With TASK, we obtain for V_O near the a-SiO2/a-InGaZnO4 interface, model 2 (6.4 Å into the amorphous InGaZnO4 from interface 2) (remark: one site in one model; one charge is only metastable; the glass itself may hold the carrier; includes a wider rearrangement of the stack; a lower structure may be missing; the same calculation in HSE06 missed its lab check) a trap energy E_T − E_V for the +2/0 transition, with respect to the a-InGaZnO4 valence band of 2.60 eV.